With r2SCAN meta-GGA, we obtain for the Cu-Zn compound CuZn7 in P-6m2 an interband part of Im ε(ω) at a photon energy of 3 eV of 18 and an interband part of Im ε(ω) at a photon energy of 5 eV of 3.4.
Calculations on the Ca-Mg-Pd compound Ca3MgPd8 in R3m with r2SCAN meta-GGA yield an interband part of Im ε(ω) at a photon energy of 3 eV of 9.8 and an interband part of Im ε(ω) at a photon energy of 5 eV of 5.0.